trigonal AlIn2N3 in P3m1, neutral Al vacancy (site 2 of 2), 36-atom supercell by PBEsol (remark: doubtful: the moment doesn't fit the electron count, so bands are partly filled on this k-mesh) → theoretical E_LUMO − E_HOMO 0.000 eV
Hg3ZnSe2Te2 in Pm by HSE06 → theoretical E_LUMO − E_HOMO 0.016 eV
Sn3GeSi10 in R3m, neutral Si vacancy (site 7 of 10), 42-atom cell by PBEsol (remark: doubtful: it relaxed to a cell whose proportions differ from the given one's by over 8%) → theoretical E_LUMO − E_HOMO 0.000 eV
MgV4O10 in P-1 by r²SCAN → theoretical E_LUMO − E_HOMO 0.602 eV
skutterudite CeP12Ru4, neutral P antisite on the Ru site, 34-atom supercell by PBEsol (remark: doubtful: the moment doesn't fit the electron count, so bands are partly filled on this k-mesh) → theoretical E_LUMO − E_HOMO 0.000 eV
MnV2ZrO6 in R3 by HISS → theoretical E_LUMO − E_HOMO 3.571 eV, maximum site-projected spin moment 4.374 μ_B
monoclinic Pb2SSe in Cm, As incorporated on the S sublattice (site 3 of 3), x_As = 16.7% by mTASK → theoretical E_LUMO − E_HOMO 0.000 eV
orthorhombic AsCuS4Sn in Imma by LDA → theoretical E_LUMO − E_HOMO 0.089 eV
monoclinic Ag2SeSiTe2 in Cm, Sn incorporated on the Si sublattice, 1 of 6 replaced by optB88-vdW → theoretical E_LUMO − E_HOMO 0.174 eV
La2FeAlO6 in I4/m by HSE06 (remark: not the ground state) → theoretical E_LUMO − E_HOMO 3.503 eV, maximum site-projected spin moment 4.192 μ_B
CsCuS4 in P212121, Sb substituting for S (next to 1 Cu and 1 S), 1 in 32 by DD-r2SCANH → theoretical E_LUMO − E_HOMO 1.868 eV, cell spin magnetic moment 1 μ_B, maximum site-projected spin moment 0.247 μ_B
orthorhombic O2Si in P212121, Li incorporated on the Si sublattice (site 1 of 2), 1 of 8 replaced by DD-r2SCANH → theoretical E_LUMO − E_HOMO 4.181 eV, cell spin magnetic moment 3 μ_B, maximum site-projected spin moment 0.764 μ_B
AgSbTe2 in I41/amd by HSE06 → theoretical E_LUMO − E_HOMO 0.000 eV
YScAlN3 in P3m1, neutral N vacancy (site 2 of 6), 48-atom cell by DD-r2SCANH → theoretical E_LUMO − E_HOMO 0.000 eV
CaAsP2 in P-1 by SCAN → theoretical E_LUMO − E_HOMO 0.067 eV
In7NP3As3 in Imm2, neutral As-on-P antisite (site 1 of 3), 28-atom cell by sX-LDA → theoretical E_LUMO − E_HOMO 0.131 eV
Al2BAs3 in I-4m2, neutral Al vacancy, 30-atom cell by HSE06 → theoretical E_LUMO − E_HOMO 0.000 eV
2H-WSe2 in P63/mmc, Mg substituting for W, 1 in 8 by DD-r2SCANH (remark: doubtful) → theoretical E_LUMO − E_HOMO 0.163 eV, cell spin magnetic moment 2 μ_B, maximum site-projected spin moment 0.362 μ_B
monoclinic Al4Ga4NP7 in Cm, neutral Ga antisite on the P site (site 3 of 7), 32-atom supercell by LDA → theoretical E_LUMO − E_HOMO 0.000 eV
rhombohedral AlCoPtTi in R3m, neutral Ti vacancy, 32-atom supercell by r2SCAN+rVV10 (remark: doubtful: the moment doesn't fit the electron count, so bands are partly filled on this k-mesh) → theoretical E_LUMO − E_HOMO 0.000 eV
ScInMn2O6 in R3 by HISS → theoretical E_LUMO − E_HOMO 1.623 eV, maximum site-projected spin moment 4.260 μ_B
trigonal Hf2Se10TiZr2 in P3m1 by rev-vdW-DF2 → theoretical E_LUMO − E_HOMO 0.090 eV
orthorhombic GeSi2Sn in I212121, neutral Ge vacancy, 32-atom supercell by PBEsol → theoretical E_LUMO − E_HOMO 0.000 eV
delafossite AlCuO2 in R-3m, Pd incorporated on the Al sublattice, 1 of 13 replaced by HSE06 → theoretical E_LUMO − E_HOMO 1.270 eV, cell spin magnetic moment 1 μ_B, maximum site-projected spin moment 0.576 μ_B